Calculated properties

When a neutral Al-on-Ga antisite in Ti2Rh2Ni2GaAl in P-4m2 (32-atom cell) is calculated with r2SCAN meta-GGA, the density of states within about 0.4 eV of the Fermi level is 0.802 states/eV per atom.
When a free-standing 2D crystal of rhombohedral ordered NiTe₀.₅Se₁.₅ in R3̄m (2 layers) is calculated with r²SCAN+D3(BJ), the mean distance to the nearest neighbour is 2.400 Å, the height between the outermost atoms is 8.536 Å and the mean spacing of the layers is 5.462 Å.
We ran HSE06 hybrid DFT on the point defect Sr_Cd in tetragonal CdIn₂O₄ (cadmium indium oxide) in I4₁/amd (1 in 4) and found that its computed widest gap near the Fermi level is 2.671 eV and its computed gap between filled and empty levels is 2.671 eV.
We ran r2SCAN meta-GGA on the neutral point defect Arᵢ in tetragonal Mg₁₂AuIn₃ in P4/mmm (32-atom cell) and found that its density of states within about 0.4 eV of the Fermi level is 0.366 states/eV per atom.